Compound	Symmetry	Case	Theory	Remark	Result
Ga3AlP4	P-43m	Ta-for-Ga substitution (Ta_Ga), alloy with an ordered atomic arrangement	HSE06 hybrid DFT	-	max. stable charge state q 2 e
molybdenum monocarbide (MoC)	P-6m2	Si-for-C substitution (Si_C)	r2SCAN meta-GGA	-	Si Bader charge 0.26 e; local magnetic moment on Si 0 μB; relaxation volume 9.8 Å³; shortest silicon-molybdenum distance 2.31 Å; shortest silicon-carbon distance 2.82 Å
oxidative addition reaction RhH(CO)3 + Cl2 → RhHCl2(CO)3 in the gas phase	-	-	r2SCAN-D4//ωB97X-D3(BJ)	the same calculation in ωB97M-V missed its lab check on transition metals' reaction enthalpies; the path may end in a higher isomer of the product	heat of reaction ΔH at 298 K -211.3 kJ mol⁻¹
reaction Al(CH3CH(CH2)CH3)I2* → Al(CH3CH(CH2)CH3)I* + I* on Al/Cu-terminated η2-CuAl(001) (axes b < c < a)	-	-	optB88-vdW//rev-vdW-DF2	this method puts whole depositions too far uphill	ΔrE for separately adsorbed species 0.19 eV
fourth transition state in the aqueous cleavage of the Si-O bond of SiF3-OHf(OH)3 (a cluster model of a silicate of Hf) by HF2⁻	-	3 further explicit waters, etchant at 1 mol/L, associative path; at this point: Si-O breaks	ωB97M-V/SMD//B3LYP-D4	-	Wiberg index of the scissile Si–O bond to the leaving group 0.03; central Si atomic charge (IAO) 2.09 e; partial charge on the leaving oxygen from intrinsic atomic orbital analysis -0.87 e
amorphous Si3N4 substrate covered with NH2 at 4.3 per nm² and NH at 4.3 per nm²	-	etch step (*N)SiF3 + HF(g) + HF(g) → *NH + HF(g) + SiF4(g) (HF breaking the last Si-N back bond, with a second HF as the proton's relay; once the site has reacted with 2 HF), initial coordination shell of the reacting Si: 3 F at 1.57, 1.58 and 1.59 Å plus 1 N at 1.68 Å, scissile bond 1.68 Å, supercell area 1.16 nm²	r2SCAN+rVV10	one patch of a glass that a learned potential made; one site of one small amorphous model; the reference surface relaxed to a lower form; the saddle covers only a later part of the step; the surface is metastable, as it has a lower form; so low a frequency is only rough	lower limit for the imaginary reaction-coordinate frequency of the activated complex 120 1/cm
surface reaction H2O* → OH* + H* over Ru(10-15) at a Me-amd coverage of 2.4 per nm²	-	1.69 nm² cell, Me-amd: N,N'-dimethylacetamidinate	harmonic transition-state theory on optB88-vdW//rev-vdW-DF2	the same calculation in rev-vdW-DF2 missed its lab check on clean surfaces' barriers	base-10 logarithm of the forward reaction rate constant in s⁻¹ at 200 °C 7.3; base-10 logarithm of the forward reaction rate constant in s⁻¹ at 300 °C 8.2; base-10 logarithm of the forward reaction rate constant in s⁻¹ at 400 °C 8.9; log10(k_rev/s⁻¹) at 300 °C, per site at unit coverages 1.9
clean monoclinic ZrO2(-111) surface	-	C atom (bonded to 2 F and C, and to O of the surface) of intact adsorbed hexafluorobutadiene, adsorbate coverage of 0.75 per nm²	r2SCAN+rVV10	at best metastable, as a reacted form is lower	smallest bonded C–F distance 1.36 Å; longest C-F bond distance 1.44 Å; C-C bond distance 1.52 Å; bond length between adsorbate C and surface O 1.33 Å; vertical position with respect to the top non-H surface atom prior to adsorption 1.1 Å
gallium(III) arsenide (GaAs)	F-43m	titanium replacing gallium at the arsenic core of the Lomer edge dislocation, Burgers vector 1/2⟨110⟩, line along ⟨110⟩, glide plane (001), core structure: 5/7 ring, one defect per 16.0 Å of line	r2SCAN meta-GGA	not checked against measurements; the crystal between the cell's cores is strongly sheared	charge transition level ε(+1/0) in the bulk, relative to the VBM 0.37 eV
amorphous HfO2 with 6.7 F per nm², with adsorbed RuO4	-	molecularly adsorbed at 0.84 per nm²	HSE06-D3//r2SCAN+rVV10	not checked against measurements; the gap nearly closes, so it's sensitive to the cell and method; one small patch, and a learned potential made the glass; the surface is metastable, as it has a lower form	binding energy to the surface (negative if bound) -0.90 eV
Ir(111)-(2×2)-O (θ = 1/4, fcc sites)	-	Mo atom (bonded to O and 4 Cl, and to O of the surface) of intact adsorbed MoOCl4, adsorbate coverage of 0.98 per nm²	r2SCAN ΔSCF on r2SCAN+rVV10 geometries	its lab check passed, but had no case like this; its calibration, in a metal, may not carry over; at best metastable, as a reacted form is lower; less sure for a transition metal in a compound	BE(Mo 3d5/2) relative to the Fermi edge with single-line experimental calibration 229.87 eV
a-InZnO (In:Zn = 1:1)	-	Zn atom (with a share of the trapped electrons; neighbours O at 1.98 and 1.98 Å; H at 1.67 Å; nearest metal In at 2.57 Å; 1.53 Å from the defect) at an O vacancy with one H 2.0 Å away (charge -1; as H on metal; the missing O was bonded to 3 In and 1 Zn; the metals nearest to the vacant site are Zn at 1.5 Å, In at 2.0 Å, In at 2.3 Å, In at 2.8 Å and In at 3.0 Å)	r2SCAN meta-GGA	such values missed their lab check; a learned potential made the glass; it may ionize in a larger cell; metals trap two of the electrons, and in HSE06 such forms are almost never as stable as charge +1	C_Q (e²qQ/h) of ⁶⁷Zn -8.6 MHz; asymmetry parameter of the nuclear quadrupole interaction 0.47
N substituting for O at the 180° domain wall on (010) in ferroelectric orthorhombic (Pca2_1) HfO2	-	with the tetragonal pattern kept and the polar layers in register, at -2% biaxial strain across the polar axis, charge -1, defect at (0.25, 0.75, 0.25) of the non-polar parent's cell, 3-fold O site, one defect per 52 Å² of wall	r2SCAN+rVV10	not checked against measurements; the wall slides freely from some places; the wall is held partway through a step, so it depends on the defects' spacing; uncorrected for its images' field, which can attract the wall	Eb to the domain wall (positive if attractive) 0.355 eV
a-InGaO (In:Ga = 1:2)	-	O atom (bonded to 2 In and 1 Ga; 3.54 Å from the defect) at interstitial H (charge +1; as a hydroxyl; nearest metals Ga at 2.3 Å, Ga at 2.7 Å, In at 2.7 Å, Ga at 2.8 Å and Ga at 2.9 Å)	LAK on r2SCAN geometries	such values missed their lab check; a learned potential made the glass; includes a lasting rearrangement of the glass	C_Q (e²qQ/h) of ¹⁷O 5.22 MHz
polar orthorhombic (Pca21) ZrO2 with La on 6.25% of the cation sites and Nb on 6.25% of the cation sites	-	biaxially strained (-2%) (001) film, single Zr28La2Nb2O64 SQS, coherent polarization reversal by exchange of the polar and nonpolar spacer layers	r2SCAN+rVV10	-	transition-state volume per cation 33.62 Å³; calculated bandgap (at the transition state) 3.5 eV
titanium aluminide (TiAl)	P4/mmm	Cl at an interstitial site (Cl_i), ground-state configuration, 1 Al and 4 Ti around Cl, matrix Al forced out of lattice positions	r2SCAN meta-GGA	run without spin, though r2SCAN would give the crystal moments	shortest chlorine-aluminum distance 2.14 Å; shortest chlorine-titanium distance 2.32 Å; Cl offset from the closest perfect-lattice Al position (a vacancy) 1.32 Å
quartz (silicon dioxide)	P3221	Li-Mg pair (Li_i–Mg_Si), overall spin moment 1 μB when the defect charge is +2, 2 μB when it is +1, metastable arrangement when it is +1	HISS	it has rearranged away from the named sites; the same atoms are lower as another defect; this method missed its lab check	(2+/+) thermodynamic transition level above the valence band edge 1.44 eV; (2+/+) thermodynamic transition level below the conduction band edge 7.54 eV
gas-phase ion-pair formation e⁻ + NiF(iPr-amd) → Ni(iPr-amd)⁺ + F⁻ + e⁻	-	iPr-amd: N,N'-diisopropylacetamidinato	PBE0-D3(BJ)//ωB97X-D3(BJ)	not checked against measurements	reaction threshold energy from thermochemistry at 0 K 7.89 eV
Rh	Fm-3m	free-standing 3.95 nm thick (111) film, 18 atomic layers, 300 K, current along [1-21]	r2SCAN meta-GGA	not checked against measurements; magnetic here, unlike the bulk, perhaps spuriously; functionals differ widely on its moments	G_ball/W (ΔEF = -0.2 eV) 94.6 G₀/nm; G_ball/W (ΔEF = -0.1 eV) 92.5 G₀/nm; G_ball/W (ΔEF = +0.1 eV) 92.0 G₀/nm; G_ball/W (ΔEF = +0.2 eV) 92.5 G₀/nm
intermediate IM2 in the Si-N bond-breaking reaction of OH⁻(aq) with the SiCN model cluster SiF3-NHSi(CH3)3	-	3 further explicit waters, etchant at 1 mol/L, associative path; at this point: adduct	ωB97M-V/SMD//B3LYP-D4	-	Wiberg index of the scissile Si–N bond to the leaving group 0.46; central Si atomic charge (IAO) 1.98 e; partial charge on the leaving nitrogen from intrinsic atomic orbital analysis -0.94 e; Wiberg bond index (WBI) for the new Si-O bond 0.81
amorphous Ga-Zn oxide (Ga:Zn = 1:5)	-	H atom (of a hydroxyl; nearest O at 0.966 and 2.23 Å; its O has Zn at 1.99 Å (which has 4 O), Zn at 2.03 Å (4 O), Zn at 2.31 Å (5 O)) at an O vacancy holding two H (charge +2; as one H on metal and a hydroxyl; the missing O was bonded to 4 Zn; nearest metals Zn at 1.9 Å, Zn at 1.9 Å, Zn at 2.3 Å, Zn at 2.9 Å and Zn at 3.1 Å)	r2SCAN meta-GGA	such values missed their lab check, which had only other elements; a learned potential made the glass	²H QCC (C_Q) 0.305 MHz; asymmetry parameter of the nuclear quadrupole interaction 0.06
reaction Co(CH3C(O)CHC(CH2)O)(acac)2* → Co(acac)2* + CH3C(O)CHC(CH2)O* on Al/Co-terminated CoAl(110)	-	acac: acetylacetonate	harmonic transition-state theory on rev-vdW-DF2	this method missed its lab check on barriers; the program warned about an electronic state; close to its periodic image, so may depend on the cell's size; no saddle was found on the path	log10(k_rev/s⁻¹) at 300 °C, per site at unit coverages 2.5
amorphous Al2O3 bearing 7.2 OH groups per square nanometer	-	C atom (bonded to 2 H and 2 C; C-C 1.53 to 1.54 Å) of intact adsorbed BuPO3H2, adsorbate coverage of 0.45 per nm²	PBEsol ΔSCF on r2SCAN+rVV10 geometries	its lab check passed, but had no case like this; one small patch, and a learned potential made the glass; the surface is metastable, as it has a lower form	EB(C 1s) (adsorbate-free surface E_vac = 0, calibrated to one experimental line) 290.56 eV
interstitial C in a stack of amorphous HfO2 between TiN(001) electrodes	-	in the electrode's outer plane at interface 1, 8.6×10¹³ per cm²	LAK	one site in one model; not checked against measurements	formation energy at the electrode's Fermi level (against graphite) 2.08 eV
cubic boron arsenide	-	H-Be pair (H_i–Be_B), charge state 0, Cs symmetry	PBEsol at r2SCAN's lattice	-	H-Be bond distance at the defect in the 64-site cell with one k-point 1.393 Å
a-In–Ga–Zn–O with cation ratio In:Ga:Zn = 3:1:1	-	H atom (of a hydroxyl; nearest O at 0.979 and 2.14 Å; its O has Ga at 1.90 Å (which has 4 O), In at 2.25 Å (6 O)) at interstitial H (charge -1; as a hydroxyl; nearest metals Ga at 2.5 Å, In at 2.6 Å, In at 2.6 Å, Ga at 2.6 Å and In at 3.1 Å)	LAK on r2SCAN geometries	such values missed their lab check, which had only other elements; a learned potential made the glass; metals trap two of the electrons, and in HSE06 such forms are almost never as stable as charge +1	²H QCC (C_Q) 0.252 MHz; asymmetry parameter of the nuclear quadrupole interaction 0.07
wurtzite gallium(III) nitride	-	S-Fe pair (S_N–Fe_Ga), charge +1, spin 5/2, about C3v symmetry, nucleus: Ga with 3 N at 1.91 Å and 1 S at 2.26 Å, 3.75 Å from the atom with the most spin, mean of 3 alike	HSE06 hybrid DFT	the isotropic part lacks core polarization	⁶⁹Ga A-tensor eigenvalue of least magnitude -0.95 MHz; intermediate-magnitude principal value of the ⁶⁹Ga hyperfine tensor -2.58 MHz; principal value of A(⁶⁹Ga) with the greatest magnitude -2.96 MHz
3C-silicon carbide	F-43m	Fe-for-Si substitution (Fe_Si), 3C polytype, charge +1, spin 1/2, about D2d symmetry, nucleus: C with 1 Fe at 1.89 Å and 3 Si at 1.91 to 1.92 Å, 1.89 Å from the atom with the most spin, mean of 4 alike	PBEsol on HSE06 geometries	the ground state is unsure; may be spin-contaminated; not a gapped ground state in this method	¹³C Fermi contact term a -12.0 MHz; axial component b of the carbon-13 hyperfine tensor (A∥ = a + 2b) -2.28 MHz; atomic spin population (Voronoi partitioning) -0.012 electrons
zirconium monocarbide (ZrC)	Fm-3m	Pd-for-Zr substitution (Pd_Zr), Δμi ≤ 0 and vacancy E_f ≥ 0 as the only bounds on the rich limits, no limits from other compounds	optB86b-vdW on r2SCAN geometries	not checked against measurements	Pd impurity formation energy in the Zr-rich limit, referenced to bulk Pd 4.57 eV; Pd impurity formation energy in the C-rich limit, referenced to bulk Pd 3.39 eV
a-GaZnO (Ga:Zn = 5:1)	-	O atom (of a hydroxyl; neighbours Ga at 1.91 Å (which has 4 O), Ga at 1.94 Å (5 O); H at 0.970 Å; 0.97 Å from the defect) at interstitial H (charge +1; as a hydroxyl; nearest metals Ga at 2.4 Å, Ga at 2.5 Å, Ga at 2.9 Å, Ga at 3.0 Å and Ga at 3.0 Å)	r2SCAN meta-GGA	such values missed their lab check; a learned potential made the glass	C_Q (e²qQ/h) of ¹⁷O 8.10 MHz; asymmetry parameter of the nuclear quadrupole interaction 0.65
aluminum nitride (AlN)	P63mc	periodically ordered alloy containing 1 Sc_Al per 6 Al lattice sites, wurtzite, charge-neutral Al5ScN6 supercell, space group P31m	r2SCAN meta-GGA	good to about 1 Å³	ΔV per Sc atom vs. the undoped host 6.9 Å³
non-crystalline In2O3	-	O atom (bonded to 3 In; 1.67 Å from the defect) at interstitial H (charge -1; as a hydroxyl; nearest metals In at 2.5 Å, In at 2.6 Å, In at 2.7 Å, In at 2.8 Å and In at 2.9 Å)	HSE06 on r2SCAN geometries	such values missed their lab check; a learned potential made the glass; it may ionize in a larger cell; metals trap two of the electrons, and in HSE06 such forms are almost never as stable as charge +1; includes a lasting rearrangement of the glass	C_Q (e²qQ/h) of ¹⁷O 3.71 MHz